* CsGdS2 [P63/mmc], neutral Cs vacancy, 32-atom cell: r2SCAN meta-GGA calculated widest gap near the Fermi level 2.369 eV, calculated gap between filled and empty levels 0.000 eV
* gamma-VH2 [Fm-3m, cubic], O_{i}× defect, calculated in a cell of 24 atoms: r2SCAN meta-GGA (remark: doubtful) largest shift of a host atom 2.109 Å
* stannite Cu2CdSnSe4 [I-42m], Ni substituting for Cu, 1 in 8: HSE06 hybrid DFT calculated widest gap near the Fermi level 0.412 eV, calculated gap between filled and empty levels 0.412 eV, net spin moment of the cell 1 μB, largest spin moment on one atom 0.947 μB [experiment: undoped Cu2CdSnSe4 (stannite, I-42m): band gap 0.94 eV (300 K, direct, average or recommended value)]
* monoclinic SnZr2MoS8 [C2/m, monoclinic]: r2SCAN meta-GGA lattice constant a 12.16 Å, lattice constant b 7.340 Å, lattice constant c 7.367 Å
* YAsS4 [P-1], sheet, 1 layer: rev-vdW-DF2 electron affinity 5.31 eV
* rhombohedral BaSr3O3 [R3m, rhombohedral]: GGA-PBEsol longitudinal speed of sound in a polycrystal 3.851 km/s, transverse speed of sound in a polycrystal 1.816 km/s, elastic Debye temperature 202.8 K
* monoclinic Li2CaBr4 [C2/m, monoclinic], (110) surface plane, 8.1 Å slab: r2SCAN+D3(BJ) surface energy 0.34 J/m2
* orthorhombic In2PAs [Pca2_1, orthorhombic], (100) surface plane, 7.3 Å slab: r2SCAN meta-GGA electron affinity 3.86 eV
* rhombohedral In3Te4 [R-3m, rhombohedral], Ge_{In} defect (site 1 of 2), 1-in-12 replacement: optB88-vdW density of states within about 0.4 eV of the Fermi level 0.249 states/eV per atom
* cubic MnTiF6 [Fm-3m, cubic], (001) surface plane, 15.8 Å slab: WC magnetic moment 0.62 μB/atom
* orthorhombic Ti2VSi6 [C222, orthorhombic], v_{Ti}× defect, calculated in a cell of 36 atoms: r2SCAN meta-GGA density of states within about 0.4 eV of the Fermi level 0.371 states/eV per atom
* InAsS3, V_{S}× defect (next to 1 As and 2 In) in a sheet, calculated in a cell of 20 atoms: DFT-LDA (remark: doubtful) electron affinity 4.72 eV
* orthorhombic Ba10As3P3 [Amm2, orthorhombic]: PET-MAD-S 1.6 (machine-learned potential) volume 36.6 Å³/atom
* orthorhombic SnZnCrSe4 [Imma, orthorhombic], Ga_{Sn} defect, 1-in-4 replacement: r2SCAN+rVV10 density of states within about 0.4 eV of the Fermi level 0.266 states/eV per atom, spin polarisation near the Fermi level 36.69 %, net spin moment of the cell 11.58 μB, largest spin moment on one atom 3.111 μB
* tetragonal Cd4OF6 [P4_2/nmc, tetragonal], S_{F} defect (site 1 of 2), 1-in-24 replacement: HLE16 net spin moment of the cell 0.998 μB, largest spin moment on one atom 0.541 μB
* monoclinic NaAlP2Se6 [C2, monoclinic], 2D sheet, number of layers: 3: HSE12 (remark: doubtful: differences from other cells or methods may come from unequal k-meshes, smearings or other settings) calculated band gap 3.34 eV